Computed values

When Fe5Co (P-3m1) ((0001) in-plane biaxial strain of -0.8%) is calculated with PBE, the volume is 11 Å³/atom.